DFT results

| crystal | space group | system | functional | remark | ΔE_sub [eV] |
|---|---|---|---|---|---|
| rhombohedral SnSi4C5 | R3m | N substituting for C (site 4 of 5), 1 in 15 | PBE | - | -0.1 |
| tetragonal MoW3O12 | P4 | Ta substituting for W (site 1 of 3), 1 in 6 | r2SCAN | doubtful: it includes the strain energy of another functional's geometry | -0.7 |
| tetragonal BiPbAu4 | I-4m2 | In substituting for Bi, under -0.8% of biaxial strain in the (001) plane, 1 in 4 | PET-OMat-S (machine-learned potential) | - | -0.1 |
| cubic Laves phase Al2Y | - | Ga substituting for Al, 1 in 16 | LDA | doubtful: it includes the strain energy of another functional's geometry | -0.1 |